Computed values

Cu at the Σ13 (510)[001] symmetric tilt grain boundary in bcc Mo, 1.32 solute atoms per nm² | DFT (PBEsol) (remark: the same calculation in r2SCAN missed its lab check) | segregation energy from its most stable site in bulk Mo (negative if bound) (most stable site): -0.93 eV